DFT results

Q: What does r2SCAN give for ScRhO<sub>3</sub> (space group Pnma)?
A: The average volume per atom is 10.4 Å³ per atom.

Q: What does r2SCAN give for an interstitial F atom (F<sub>i</sub>) in Mg<sub>2</sub>As<sub>2</sub>O<sub>7</sub>·2H<sub>2</sub>O (space group P2<sub>1</sub>/c) (remark: may include the filling of a band)?
A: The interstitial fluorine binding energy is 0.05 eV.